First-principles data

According to PBEsol on HSE06 geometries, a Mg atom occupying a Si lattice site (Mg_Si) in 4H-SiC (4H polytype, charge -1, spin 1/2, on the quasi-cubic site of Si, about Cs symmetry, nucleus: C with 4 Si at 1.88 to 1.90 Å, 2.88 Å from the atom with the most spin, mean of 2 alike) (remark: a mean over unlike nuclei or directions) has an isotropic ¹³C hyperfine coupling constant of 7.76 MHz, a dipolar ¹³C hyperfine coupling constant T (A∥ = a_iso + 2T) of 6.75 MHz and a spin-up minus spin-down electron count in the atom's Voronoi cell of 0.062 electrons.